Computed values

Within HSE03, ordered Sr0.5Ca0.5N2 (#5) is found to have a bulk modulus of 59 GPa.
the copper cadmium indium selenide Cu2CdIn2Se5 (#8) was studied in GGA-PBEsol, where its bulk modulus equals 60 GPa.
Within r²SCAN, Al2Bi3In2P (#115) is found to have a bulk modulus of 47 GPa.
ordered Hf0.25Zr0.25Ti0.5N (#65) was studied in PET-OMAD-S (machine-learned potential), where its bulk modulus equals 265 GPa.
the gallium aluminum antimonide Ga5AlSb6 (#157) was studied in PET-OMat-S+D3(BJ) (machine-learned potential), where its bulk modulus equals 50 GPa.
ZrAgCu intermetallic (#107) was studied in BEEF-vdW, where its bulk modulus equals 108 GPa.
CsSeTeY (#160) was studied in GGA-PBEsol, where its bulk modulus equals 34 GPa.
the lithium rhodium selenide LiRhSe2 (#166) was studied in HSE, where its bulk modulus equals 60 GPa.
the tantalum titanium nitride TaTiN (#157) was studied in MACE-MPA-0 (machine-learned potential), where its bulk modulus equals 247 GPa.
Within HSE03, CaPd2AgZn2 intermetallic (#164) is found to have a bulk modulus of 67 GPa.
Y3AuZn2 (P-3m1) was studied in r²SCAN, where its bulk modulus equals 75 GPa.
Within GGA-PBEsol, InHgBi2Sb2 (Pm) is found to have a bulk modulus of 42 GPa.
Within rVV10, ordered Hf0.25Zr0.75S0.25Se1.75 (#156) is found to have a bulk modulus of 36 GPa.
Within GGA-PBEsol, As2CdCuHgO8 (#1) is found to have a bulk modulus of 58 GPa.
Zr2PdSi2 (P4/mbm) was studied in GGA-PBEsol, where its bulk modulus equals 164 GPa.
Within GGA-PBEsol, ordered Hf0.5Zr0.5N (#141) is found to have a bulk modulus of 277 GPa.